- KLaSiS4 (space group P2_1, no. 4), substitutional Pb on the K site, 1 in 4: r2SCANh calculated largest gap near E_F 2.151 eV, calculated energy gap between occupied and unoccupied states 1.156 eV, total magnetization of the cell 1 μ_B, maximum local spin moment 0.255 μ_B